MgO, F–B complex (F(O)–B(Mg)), charge +1, spin 1/2, about Cs symmetry, nucleus: Mg with 6 O at 2.04 to 2.11 Å and 1 B at 2.54 Å, 2.54 Å from the atom with the most spin, mean of 2 alike / r2SCAN on HSE06 geometries / ²⁵Mg nuclear quadrupole coupling constant -1.31 MHz / net unpaired spin inside the atomic Voronoi polyhedron 0.006 electrons